DFT results

Q: What does MS0 give for Cd₄CsAs₃ [P4/mmm]?
A: The ΔHf is -0.27 eV per atom.

Q: What does HSE06 give for ZnPdRhHf [I4̄m2]?
A: The ΔHf is -0.92 eV per atom.

Task: estimate the PBEsol result for Al₃GaP₃Sb [Pmm2].
Answer: ΔHf -0.37 eV per atom

Q: What does SevenNet-0 (machine-learned potential) give for Al₃Ga₄NP₆ [R3m]?
A: The ΔHf is -0.45 eV per atom.

Q: What does r2SCAN+D3(BJ)-ATM give for Ga4AlBN2As4 [Cm]?
A: The ΔHf is -0.16 eV per atom.

Task: estimate the LDA result for Cd6Se3Te2S [P31m].
Answer: ΔHf -0.49 eV per atom

Q: What does PBEsol give for In2Sc3N5 [C2/m]?
A: The ΔHf is -1.13 eV per atom.

Q: What does optB86b-vdW give for Hg₂MgTe₃ [Cmc2₁]?
A: The ΔHf is -0.32 eV per atom.

Task: estimate the HSE06 result for Al₉Nb₂Mo [Fmmm].
Answer: ΔHf -0.45 eV per atom

Q: What does r2SCAN+SOC give for Cu₄SiP [R3̄m]?
A: The ΔHf is -0.03 eV per atom.

Task: estimate the LDA result for Cs2Hg3Zr2S8 [P-1] (remark: doubtful: it includes the strain energy of another functional's geometry).
Answer: ΔHf -1.02 eV per atom

Q: What does r2SCAN-L give for Ag₂YLaSr₂Se₆ [Cm] (remark: doubtful: it includes the strain energy of another functional's geometry)?
A: The ΔHf is -1.67 eV per atom.

Task: estimate the HSE06 result for AuNa₃Se₂ [R3̄c] (remark: doubtful: it includes the strain energy of another functional's geometry).
Answer: ΔHf -0.98 eV per atom

Q: What does PBEsol give for Al2BPAs2 [P3m1]?
A: The ΔHf is -0.09 eV per atom.

Q: What does optB86b-vdW give for HfGaSe [P4/nmm]?
A: The ΔHf is -0.90 eV per atom.

Task: estimate the PBEsol result for Zn₃VNb₂Ti₆ [Cmmm].
Answer: ΔHf -0.10 eV per atom